Simulation summary

| crystal | symmetry | case | method | remark | result |
|---|---|---|---|---|---|
| Rh3Y2Zr | P-3m1 | - | DFT-HSE06 | - | mean atomic volume 19 Å3/atom |
| ordered SrI0.5Br1.5 | P-4m2 | keeping the Ba2IBr3 lattice | r²SCAN+D3(BJ) | - | calculated direct gap E_g,dir 4.193 eV |
| As2Ba2NiZn | P-6m2 | - | PET-OMat-S (machine-learned potential) | - | lowest zone-center optical phonon frequency (negative if imaginary) 59.55 1/cm |
| AuPt7 | Fm-3m | - | PBEsol+SOC | doubtful | density of states within about 0.2 eV of the Fermi energy 1.340 states/eV per atom |
| Al4Cu2Ir | Cmmm | - | sX-LDA | - | calculated bandgap 0.0 eV |
| YAl3N4 | R3m | - | PET-MAD-S 1.6+D3(BJ) (machine-learned potential) | - | mean atomic volume 12 Å3/atom |
| AgCuZr4 | Cmmm | - | DFT-PBEsol | - | electrical resistivity at 300 K 30 μΩ cm |
| molybdenum mononitride (MoN) | P63/mmc | +1.5% strain applied along the [0001] axis | BEEF-vdW | - | density of states within about 0.2 eV of the Fermi energy 0.404 states/eV per atom; ΔE vs. the undeformed cell 4.445 meV atom⁻¹; longitudinal stress in uniaxial tension (+) or compression (−) 9.403 GPa |
| O7Si2SrZr | C2 | -1% (001) biaxial strain | DFT-r2SCAN | - | calculated bandgap 5.3 eV |
| Hf3Pd2Zn | P4mm | - | optB86b-vdW | - | density of states within about 0.2 eV of the Fermi energy 0.811 states/eV per atom |
| BiCaCdK2Sb | I212121 | - | HISS | - | speed of sound (shear waves, polycrystal) 1.731 km/s; θ_D from elastic constants 173.5 K |
| RhPt5 | Cmmm | +1.5% biaxial strain in the (010) plane | MACE-MPA-0 (machine-learned potential) | - | mean atomic volume 16 Å3/atom |